DFT results

r2SCAN+rVV10 run on C₁₅H₁₂N₆O₃Zn in P1̄ finished: volume per atom = 10.9 Å3/atom
r²SCAN run on La3Pd8Cu in R3m finished: L* (CIELAB colour) = 77, CIELAB a* (+ red, − green) = -1, b* (CIELAB color) = 2, chroma C* = 2
r²SCAN run on PdPtSn₂ in P2₁/m finished: ρλ product along the least favorable axis = 14.6 ×10⁻¹⁶ Ω m²
r2SCAN+rVV10 run on C₄₀H₂₈N₂NiO₆ in P1̄ finished: Vzz(N) = -7.37 ×10²¹ V/m², nitrogen electric field gradient (EFG) asymmetry parameter = 0.27, N quadrupolar coupling magnitude = 3.64 MHz, highest N NQR frequency = 2.97 MHz, Vzz(Ni) = -1.92 ×10²¹ V/m², nickel electric field gradient (EFG) asymmetry parameter = 0.52
r²SCAN run on Li3Y3SnS8 in R-3m finished: number of electrons in occupied 4d states per Y atom = 1.7, number of electrons in occupied 5s states per Sn atom = 1.1, Sn 5s-band center vs. VBM (occupied states) = -7.36 eV, number of electrons in occupied 5p states per Sn atom = 2.0, number of electrons in occupied 3p states per S atom = 4.9, S 3p-band center vs. VBM (occupied states) = -1.68 eV
r²SCAN run on CrAu₄ in I4/m finished: chromium 3d density of states at the Fermi energy per eV per chromium atom = 0.40, gold 5d density of states at the Fermi energy per eV per gold atom = 0.056
r²SCAN run on SrGaAl in P6̄m2 finished: reflectivity at 450 nm = 39 %, reflectivity at 550 nm = 30 %, reflectivity at 633 nm = 53 %, reflectivity at 650 nm = 54 %
r²SCAN run on LaScW2C3 in Cm finished: ΔHf = -0.28 eV/atom
r²SCAN run on MgNiGa6 in R-3m finished: single-crystal elastic constant C11 = 125 GPa, single-crystal elastic constant C12 = 48.3 GPa, single-crystal elastic constant C13 = 50.7 GPa, single-crystal elastic constant C33 = 78.8 GPa, single-crystal elastic constant C44 = 25.4 GPa, single-crystal elastic constant C14 = -15.0 GPa
r²SCAN run on VMo₄Al in C2/m finished: Al quadrupolar coupling magnitude = 2.82 MHz, highest Al NQR frequency = 0.802 MHz
r²SCAN run on CsCN₅ in P2₁/c finished: me*[100] = 9.9 mₑ
r²SCAN run on Mg₂Ni₂Al in Immm finished: width of the hyperbolic frequency range = 0.00 eV, avg. Im ε_inter for λ from 800 to 2500 nm = 23
r²SCAN run on Ag₇Au₅ in C2/m finished: small-sphere absorption in water over the 400–700 nm range = 39 μm²/μm³, small-sphere absorption in water over the 700–1350 nm range = 0.82 μm²/μm³
r2SCAN shifted to the HSE06 gap+SOC run on Ba₂CaUO₆ in P2₁/c finished: E_onset (direct absorption, α = 1/μm) = 4.09 eV, calculated absorption edge offset above Eg = 0.27 eV, E_onset (direct absorption, α = 10/μm) = 5.50 eV, direct contribution to the absorption coefficient at 589 nm = 0.00 per μm, theoretical maximum power conversion efficiency of a 0.5 μm thick solar cell from direct absorption = 0.1 %
r2SCAN+rVV10 run on ordered MoTe₁.₅Se₀.₅ in P3m1 finished: electron effective mass = 0.85 mₑ
r²SCAN run on La₆MgCu in I4/mmm finished: Drude plasma frequency = 2.79 eV, vF,rms = 3.05 ×10⁵ m/s, resistivity–mean free path product (ρλ) = 21.2 ×10⁻¹⁶ Ω m², minimum unscreened plasma frequency = 1.44 eV, maximum plasma frequency = 3.26 eV, ρ × λ (best axis) = 15.8 ×10⁻¹⁶ Ω m²
r2SCAN+rVV10 shifted to the HSE06 gap run on C9H13N3O3 in P-1 finished: E_onset (direct absorption, α = 1/μm) = 3.52 eV, calculated absorption edge offset above Eg = 0.01 eV, E_onset (direct absorption, α = 10/μm) = 3.63 eV, direct contribution to the absorption coefficient at 589 nm = 0.00 per μm, theoretical maximum power conversion efficiency of a 0.5 μm thick solar cell from direct absorption = 1.2 %
r2SCAN+U run on monoclinic thulium nickelate finished: net magnetisation without the 4f contribution = 1 μB per formula unit, magnetic polarization J with 4f moments omitted = 0.23 T
r2SCAN+SOC run on LiLa5Si4ON10 in P1 finished: spin splitting of the valence band = 6 meV, conduction-band spin splitting = 2 meV
r2SCAN+rVV10 run on Cs₂TiSe₃ in Cmcm finished: ΔHf = -1.52 eV/atom
r²SCAN run on Cu₃WSe₄ in P4̄3m finished: small-sphere absorption in water over the 400–700 nm range = 8.2 μm²/μm³, small-sphere absorption in water over the 700–1350 nm range = 0.55 μm²/μm³
r²SCAN run on Na₃BN₂ in P2₁/c finished: single-crystal elastic constant C11 = 87.7 GPa, single-crystal elastic constant C12 = 47.6 GPa, single-crystal elastic constant C13 = 29.4 GPa, single-crystal elastic constant C22 = 75.2 GPa, single-crystal elastic constant C23 = 29.3 GPa, single-crystal elastic constant C33 = 86.5 GPa
HSE run on Bi₅O₇Br in Cmce finished: calculated bandgap energy = 3.95 eV
HSE run on Ca2PbSnS4 in P2/m finished: calculated bandgap energy = 2.04 eV